formula	system	functional	remark	total electron-impact ionization cross section at 70 eV [Å²]	total electron-impact ionization cross section at 100 eV [Å²]	total electron-impact ionization cross section at 200 eV [Å²]	total electron-impact ionization cross section at 500 eV [Å²]	total electron-impact ionization cross section at 1000 eV [Å²]
gaseous P(SH)3	name: tris(sulfanyl)phosphine	binary-encounter-Bethe (BEB) theory on Hartree-Fock orbitals with an ωB97M-V threshold	not checked against measurements	15.1	14.1	10.5	5.84	3.46
gaseous WFCl4	name: tetrachlorofluorotungsten	binary-encounter-Bethe (BEB) theory on Hartree-Fock orbitals with an ωB97M-V threshold	not checked against measurements; Hartree-Fock's electronic state may differ from DFT's	16.1	15.8	12.7	7.53	4.59
gaseous SbMe2(iPr)	name: isopropyldimethylantimony	binary-encounter-Bethe (BEB) theory on Hartree-Fock orbitals with an ωB97M-V threshold	not checked against measurements	18.8	18.0	13.8	7.90	4.74
gaseous SiH3(NSi2H6)	name: trisilylamine (TSA)	binary-encounter-Bethe (BEB) theory on Hartree-Fock orbitals with an ωB97M-V threshold	not checked against measurements	13.8	13.1	9.91	5.59	3.33
gaseous GeClI2	name: chlorodiiodogermyl radical	binary-encounter-Bethe (BEB) theory on Hartree-Fock orbitals with an ωB97M-V threshold	not checked against measurements	16.1	14.8	10.8	5.96	3.52
gaseous WCl5(C2H4)	name: pentachloro(ethylene)tungsten	binary-encounter-Bethe (BEB) theory on Hartree-Fock orbitals with an ωB97M-V threshold	not checked against measurements; its ionization threshold is unsure; Hartree-Fock's electronic state may differ from DFT's	23.7	23.0	18.1	10.5	6.34
gaseous GeCl(NMe2)	name: chloro(dimethylamido)germanium	binary-encounter-Bethe (BEB) theory on Hartree-Fock orbitals with an ωB97M-V threshold	not checked against measurements	14.3	13.7	10.6	6.10	3.67
gaseous PH2(NCO)	name: (isocyanato)phosphine	binary-encounter-Bethe (BEB) theory on Hartree-Fock orbitals with an ωB97M-V threshold	not checked against measurements	7.86	7.79	6.33	3.79	2.31
gaseous TeEtF	name: ethylfluorotellurium	binary-encounter-Bethe (BEB) theory on Hartree-Fock orbitals with an ωB97M-V threshold	not checked against measurements	10.9	10.5	8.34	4.90	2.97
gaseous SeBr4	name: selenium tetrabromide	binary-encounter-Bethe (BEB) theory on Hartree-Fock orbitals with an ωB97M-V threshold	not checked against measurements	19.1	17.9	13.3	7.45	4.42
gaseous MoHCl3	name: trichlorohydridomolybdenum	binary-encounter-Bethe (BEB) theory on Hartree-Fock orbitals with an ωB97M-V threshold	not checked against measurements; Hartree-Fock's electronic state may differ from DFT's	13.6	13.2	10.4	6.04	3.65
gaseous IBr	name: iodine monobromide	binary-encounter-Bethe (BEB) theory on Hartree-Fock orbitals with an ωB97M-V threshold	not checked against measurements	9.21	8.46	6.18	3.40	2.00